According to r²SCAN+rVV10, MoO6SbSc (P21, monoclinic) has a density of 5.88 g/cm^3, an E_compound − E_competing phases of 25 meV atom⁻¹, an atomization energy per atom of 5.79 eV/atom and a density of states at the Fermi energy of 0.07 per eV per atom.